Calculations on Ga2InSbTe6 (Cm) with HSE06+D3(BJ) (remark: doubtful: it includes the strain energy of another functional's geometry) yield a formation energy from the elements of -0.21 eV per atom. Calculations on RbLi2SeCl (I4mm) with DFT-r2SCAN yield a computed minimum direct band gap of 3.595 eV. With DFT-PBEsol, we obtain for BaZnIn3 (I-4m2) a formation energy from the elements of -0.34 eV per atom. With MACE-MPA-0 (machine-learned potential), we obtain for LaAu2Si2 (I4/mmm) a softest optical mode frequency at q = 0 (negative if unstable) of 54.16 cm⁻¹. With optB86b-vdW, we obtain for Mo3Au2 (I4/mmm) a computed VBM–CBM gap of 0.00 eV. Calculations on Ti2Al5Ag (Amm2) with DFT-HSE06 yield a density of states within about 0.4 eV of the Fermi energy of 0.292 states/eV per atom, a spin polarisation of the electronic states near the Fermi level of -7.54 %, a max. Γ phonon freq. (computed cell) of 359.9 cm⁻¹, a maximum local spin moment of 0.586 Bohr magnetons and a ΔE_mix vs. P63/mmc TiAg3 and P63/mmc TiAl3 of -46.56 meV per atom. With DFT-r2SCAN, we obtain for Rh3Cu (P4/mmm) a V/N of 13.3 Å³ per atom. With DFT-r2SCAN, we obtain for AlSc4InN6 (P3m1) a softest optical mode frequency at q = 0 (negative if unstable) of 91.56 cm⁻¹, an orientation-averaged phonon thermal conductivity at 300 K of 9.024 W/(m K), a κL perpendicular to c at 300 K of 9.998 W/(m K) and an average lattice thermal conductivity of the isotopically pure crystal at 300 K of 9.029 W/(m K). With r2SCAN-L, we obtain for Ta2SiP (P4mm) a density of states within about 0.2 eV of the Fermi energy of 0.477 states/eV per atom and an average vF of 4.381 10⁵ m/s. With DFT-r2SCAN, we obtain for LaIrAs2 (R-3m) a C44 of 74.95 GPa, an isotropic Poisson ratio (VRH) of 0.274, a longitudinal wave velocity of the polycrystalline aggregate of 4.655 km s⁻¹, a vt (polycrystal) of 2.597 km s⁻¹ and a ΘD (elastic) of 313.9 K. Calculations on ordered MoIn0.5Ga0.5O3 (Pm) with BEEF-vdW yield a V/N of 14.2 Å³ per atom. Calculations on RhAl (P4/mmm) with AM05 yield a density of states within about 0.2 eV of the Fermi energy of 0.289 states/eV per atom, an average vF of 5.167 10⁵ m/s, a polarization-averaged intraband plasma energy of 4.945 eV, an intraband plasma energy for polarisation parallel to the basal plane of 4.923 eV, a Drude ħω_p (c-axis component) of 4.987 eV and a direction-averaged ρλ of 16.75 10⁻¹⁶ Ω m². With DFT-PBEsol, we obtain for ordered GaP0.75As0.25 (P3m1) a V/N of 20.7 Å³ per atom. With DFT-PBEsol, we obtain for Ag2ZnSnS4 (I-4) (at 8 GPa) a softest optical mode frequency at q = 0 (negative if unstable) of -32.30 cm⁻¹. With r2SCAN+SOC, we obtain for YAgZn2 (Fm-3m) a V/N of 18.3 Å³ per atom. Calculations on ordered AlAs0.75Sb0.25 (R3m) (cell parameters taken from Ga4As3Sb) with B3LYP yield a computed minimum direct band gap of 1.978 eV.